We ran r2SCAN + SOC on holes in Ga5AuTe8 [C2, monoclinic] (remark: The undoped crystal's own electrons and holes change the coefficient by 10 μV/K or more up to 10¹⁸ per cm³ at 300 K, up to 10¹⁹ at 600 K and up to 10²⁰ at 900 K, and the second set's often at heavier doping and lower temperature too. Those values, of which some even have their sign reversed, hang on the gap, and on giving electrons and holes the same relaxation time. r2SCAN usually makes a gap too narrow. HSE06 gives these bands a gap of 0.44 eV) and found that its Seebeck coefficient (1e+18 cm⁻³ doping, 600 K) is -74 μV/K, its Seebeck coefficient (1e+19 cm⁻³ doping, 600 K) is 122 μV/K, its Seebeck coefficient (1e+20 cm⁻³ doping, 600 K) is 194 μV/K and its Seebeck coefficient (1e+21 cm⁻³ doping, 600 K) is 55 μV/K.

When electrons in CdPbO3 [Pnma, orthorhombic] is calculated with HSE06 + SOC, the Seebeck coefficient (1e+18 cm⁻³ doping, 600 K) is -342 μV/K, the Seebeck coefficient (1e+19 cm⁻³ doping, 600 K) is -161 μV/K and the Seebeck coefficient (1e+20 cm⁻³ doping, 600 K) is -50 μV/K.

When electrons in ErBi (erbium bismuthide) [Fm-3m, cubic] is calculated with HSE06 hybrid DFT, the Seebeck coefficient (1e+18 cm⁻³ doping, 600 K) is -10 μV/K, the Seebeck coefficient (1e+19 cm⁻³ doping, 600 K) is -10 μV/K, the Seebeck coefficient (1e+20 cm⁻³ doping, 600 K) is -11 μV/K and the Seebeck coefficient (1e+21 cm⁻³ doping, 600 K) is -17 μV/K.

When holes in Mg2Bi3Sb3O14 [R-3m, rhombohedral] is calculated with HSE06 + SOC, the Seebeck coefficient (1e+18 cm⁻³ doping, 600 K) is 777 μV/K, the Seebeck coefficient (1e+19 cm⁻³ doping, 600 K) is 579 μV/K, the Seebeck coefficient (1e+20 cm⁻³ doping, 600 K) is 380 μV/K and the Seebeck coefficient (1e+21 cm⁻³ doping, 600 K) is 180 μV/K.

When electrons in Sc3VO7 [C2221] is calculated with HSE06 + SOC, the Seebeck coefficient (1e+18 cm⁻³ doping, 600 K) is -721 μV/K, the Seebeck coefficient (1e+19 cm⁻³ doping, 600 K) is -523 μV/K, the Seebeck coefficient (1e+20 cm⁻³ doping, 600 K) is -328 μV/K and the Seebeck coefficient (1e+21 cm⁻³ doping, 600 K) is -151 μV/K.

When holes in cubic perovskite rubidium magnesium fluoride is calculated with HSE06 + SOC, the Seebeck coefficient (1e+18 cm⁻³ doping, 600 K) is 890 μV/K, the Seebeck coefficient (1e+19 cm⁻³ doping, 600 K) is 691 μV/K, the Seebeck coefficient (1e+20 cm⁻³ doping, 600 K) is 493 μV/K and the Seebeck coefficient (1e+21 cm⁻³ doping, 600 K) is 297 μV/K.

We ran HSE06 + SOC on electrons in CaMoO4 (calcium molybdate) [I41/amd, tetragonal] and found that its Seebeck coefficient (1e+18 cm⁻³ doping, 600 K) is -606 μV/K, its Seebeck coefficient (1e+19 cm⁻³ doping, 600 K) is -408 μV/K, its Seebeck coefficient (1e+20 cm⁻³ doping, 600 K) is -217 μV/K and its Seebeck coefficient (1e+21 cm⁻³ doping, 600 K) is -71 μV/K.

We ran r2SCAN + SOC on holes in BaZnBO3F [P-6, hexagonal] and found that its Seebeck coefficient (1e+18 cm⁻³ doping, 600 K) is 813 μV/K, its Seebeck coefficient (1e+19 cm⁻³ doping, 600 K) is 615 μV/K, its Seebeck coefficient (1e+20 cm⁻³ doping, 600 K) is 418 μV/K and its Seebeck coefficient (1e+21 cm⁻³ doping, 600 K) is 231 μV/K.

We ran r2SCAN + SOC on electrons in TaBaS3 [P63/mmc, hexagonal] (remark: The undoped crystal's own electrons and holes change the coefficient by 10 μV/K or more up to 10²¹ per cm³ at 300 K, up to 10²¹ at 600 K and up to 10²¹ at 900 K, and the second set's often at heavier doping and lower temperature too. Those values, of which some even have their sign reversed, hang on the overlap, and on giving electrons and holes the same relaxation time. r2SCAN can close a real gap) and found that its Seebeck coefficient (1e+18 cm⁻³ doping, 600 K) is 3 μV/K, its Seebeck coefficient (1e+19 cm⁻³ doping, 600 K) is 3 μV/K, its Seebeck coefficient (1e+20 cm⁻³ doping, 600 K) is 4 μV/K and its Seebeck coefficient (1e+21 cm⁻³ doping, 600 K) is 14 μV/K.

We ran r2SCAN + SOC on holes in CdBaSbF [P4/nmm, tetragonal] (remark: The undoped crystal's own electrons and holes change the coefficient by 10 μV/K or more up to 10¹⁹ per cm³ at 600 K and up to 10¹⁹ at 900 K, and the second set's often at heavier doping and lower temperature too. Those values, of which some even have their sign reversed, hang on the gap, and on giving electrons and holes the same relaxation time. r2SCAN usually makes a gap too narrow. HSE06 gives these bands a gap of 0.65 eV) and found that its Seebeck coefficient (1e+18 cm⁻³ doping, 600 K) is 59 μV/K, its Seebeck coefficient (1e+19 cm⁻³ doping, 600 K) is 326 μV/K, its Seebeck coefficient (1e+20 cm⁻³ doping, 600 K) is 160 μV/K and its Seebeck coefficient (1e+21 cm⁻³ doping, 600 K) is 69 μV/K.

We ran r2SCAN + SOC on holes in Ge2Se3S [Cm] and found that its Seebeck coefficient (1e+18 cm⁻³ doping, 600 K) is 736 μV/K, its Seebeck coefficient (1e+19 cm⁻³ doping, 600 K) is 538 μV/K, its Seebeck coefficient (1e+20 cm⁻³ doping, 600 K) is 341 μV/K and its Seebeck coefficient (1e+21 cm⁻³ doping, 600 K) is 155 μV/K.

We ran HSE06 + SOC on holes in MgS (magnesium sulfide) [R3m, rhombohedral] and found that its Seebeck coefficient (1e+18 cm⁻³ doping, 600 K) is 730 μV/K, its Seebeck coefficient (1e+19 cm⁻³ doping, 600 K) is 532 μV/K, its Seebeck coefficient (1e+20 cm⁻³ doping, 600 K) is 340 μV/K and its Seebeck coefficient (1e+21 cm⁻³ doping, 600 K) is 173 μV/K.